{"formula": "a-InGaZnO (In:Ga:Zn = 4:1:1)", "case": "O atom (bonded to 2 In, 1 Ga and 1 Zn; 3.04 Å from the defect) at an O vacancy with one H 3.6 Å away (charge -1; as H on metal; the missing O was bonded to 2 In, 1 Ga and 1 Zn; the metals nearest to the vacant site are Zn at 1.8 Å, In at 1.8 Å, Zn at 2.5 Å, In at 2.7 Å and In at 3.5 Å)", "xc": "r²SCAN", "remark": "such values missed their lab check; a learned potential made the glass; it may ionize in a larger cell; metals trap two of the electrons, and in HSE06 such forms are almost never as stable as charge +1", "quadrupole coupling C_Q of ¹⁷O [MHz]": 2.21, "field-gradient asymmetry η": 0.77}
{"formula": "beta-Ga2O3", "sg": "C2/m", "case": "Fe on Ga's site next to Li on Ga's site, charge 0, spin 5/2, on the Ga site with 4 O at a mean 1.84 Å and the Ga site with 6 O at a mean 2.00 Å, about C1 symmetry, nucleus: Ga with 6 O at 1.93 to 2.07 Å, 4.68 Å from the atom with the most spin", "xc": "PBEsol on HSE06 geometries", "remark": "not a gapped ground state in this method; the isotropic part lacks core polarization", "isotropic ⁶⁹Ga hyperfine coupling a [MHz]": -14.2, "axial ⁶⁹Ga hyperfine coupling b (A∥ = a + 2b) [MHz]": -0.20}
{"formula": "interstitial H near the interface of pseudomorphic Ge on Si(001)", "case": "7.3 Å from interface 1 into the Ge, q = +1: bonded to 2 Ge, q = -1: bonded to 1 Ge", "xc": "TASK", "remark": "one site in one model; one charge is only metastable; the same calculation in HSE06 missed its lab check", "transition level above valence band of Ge (+1/-1) [eV]": -0.03}
{"formula": "amorphous In-Zn oxide (In:Zn = 2:1)", "case": "O atom (of a hydroxyl; neighbours In at 2.14 Å (which has 5 O), In at 2.24 Å (6 O); H at 0.992 Å; 0.99 Å from the defect) at two interstitial H from a split H2 (charge 0; as one H on metal and a hydroxyl; the metals nearest to either H are Zn at 1.6 Å, Zn at 1.7 Å, In at 2.6 Å, Zn at 2.6 Å and In at 2.6 Å)", "xc": "HSE06 ΔSCF on r2SCAN geometries", "remark": "a learned potential made the glass", "core-level O 1s binding-energy shift (relative to its element's mean in the defect-free film) [eV]": 1.19}
{"formula": "reaction 3 HfCl4(g) + 9/2 N2H4(g) → Hf3N4(s) + 3/2 N2(g) + 12 HCl(g) + 2 NH3(g)", "xc": "optB88-vdW//rev-vdW-DF2", "remark": "this method missed its lab check, putting depositions too far uphill", "electronic reaction energy [eV]": 2.20, "reaction free energy with each gas at 1 bar (200 °C) [eV]": -3.83, "reaction free energy with each gas at 1 bar (300 °C) [eV]": -4.78, "reaction free energy with each gas at 1 bar (400 °C) [eV]": -5.74}
{"formula": "LaSi2", "sg": "I41/amd, No. 141", "case": "pair made of a missing Si atom and O in an interstitial position (V_Si–O_i)", "xc": "r²SCAN", "remark": "not checked against measurements", "formation energy relative to that of O's most stable site (extreme La-rich limit, where a native defect costs no energy) [eV]": 0.00, "formation energy relative to that of O's most stable site (extreme Si-rich limit, where a native defect costs no energy) [eV]": 1.06, "formation energy relative to that of O's most stable site (chemical potentials midway between their two extremes) [eV]": 0.48}
{"formula": "Cu(111) (clean surface)", "case": "surface Cu atom (bonded to H and 9 Cu; level with the adsorbate-free surface's top heavy atom; one of 3 alike) beside reacted SbH3 (split into H2Sb (on Cu) and H (on Cu)), adsorbed at an areal density of 1.14/nm²", "xc": "r2SCAN on r2SCAN+rVV10 geometries", "remark": "other products may be lower", "Bader charge of Cu (ground state) [e]": 0.08, "Bader charge of Cu (with the core hole, counting its charge) [e]": 0.57, "range of the initial-state Cu 2p3/2 shifts over the like atoms (highest less lowest) [eV]": 0.11}
{"formula": "a-Ga-Zn-O (cation ratio Ga:Zn = 2:1)", "case": "O atom (neighbours Ga at 1.86 Å (which has 4 O), Ga at 1.87 Å (4 O), Ga at 1.91 Å (4 O)), melt-quench model no. 7, without defects, 1 eV smearing, energy calibration from the experimental ZnO peak position", "xc": "r2SCAN with a full core hole", "remark": "not checked against measurements; a learned potential made the glass", "peak cross-section of the O K-edge absorption (1st of 2 peaks) [Mb]": 1.26, "peak cross-section of the O K-edge absorption (2nd of 2 peaks) [Mb]": 0.56}
{"formula": "clean p(2×2)-reconstructed Si(100) surface with asymmetric dimers", "case": "band of the N-C stretch of CH3 bonded to N (mixed with the N-C stretch of CH2 bonded to C and N; rock of CH3 bonded to N; the higher in wavenumber of 2 such; one mode per cell) at the reacting site after the step Hf(NEtMe)4 → Hf(NEtMe)3* + NEtMe*, slab model with a cell area of 1.2 nm²", "xc": "rev-vdW-DF2", "remark": "the product may have lower forms", "mean length of the stretching bonds [Å]": 1.450}
{"formula": "TiN(001)/a-Ta2O5/TiN(001) MIM structure with 5.2 added oxygen atoms per nm²", "case": "Ti atom (bonded to 1 O at 1.81 Å and 5 N at 2.04 to 2.23 Å; bonded to the added O; in the electrode's outer plane) at interstitial O (1.8 Å into the amorphous Ta2O5 from the electrode's outer plane) in a stack", "xc": "PBEsol ΔSCF on r2SCAN geometries", "remark": "atoms' shifts narrowly missed their lab check; one small model of the interface; includes a wider rearrangement of the stack; atoms move off their sites", "core-level Ti 2p3/2 binding energy (from the Fermi level, calibrated to one measured line) [eV]": 456.23, "core-level Ti 2p binding-energy shift (relative to the mean line inside the electrode without the defect) [eV]": 0.73, "initial-state part of the Ti 2p shift (relative to the mean line inside the electrode without the defect) [eV]": 0.37, "final-state (screening) part of the Ti 2p shift (relative to the mean line inside the electrode without the defect) [eV]": 0.36}
{"formula": "Al2Te3 monolayer (α-In2Se3 prototype)", "case": "in a form that is polar, but stacked as AbBaC, on its own relaxed lattice", "xc": "r²SCAN", "remark": "not checked against measurements", "energy relative to the polar form [meV per 5-atom cell]": 2.25}
{"formula": "zinc blende Al0.67Sc0.33N with Mg on 8.33% of the cation sites and Si on 8.33% of the cation sites", "case": "stress-free, one quasi-random Al24Sc16Si4Mg4N48 cell", "xc": "r²SCAN", "remark": "not checked against measurements", "energy relative to the wurtzite phase [meV per formula unit]": 87.0}